Calculated properties

According to r²SCAN+rVV10, TeCl (space group C2/m) has a static dielectric constant of 42.9.

According to DFT-r2SCAN, TaO(AsO4) (space group P21/c) has a static dielectric constant of 16.4.

At the DFT-r2SCAN level, beta-lithium phosphate shows a static dielectric constant of 5.3.

At the DFT-r2SCAN level, ZrGe2O6 (space group C2) shows a static dielectric constant of 6.0.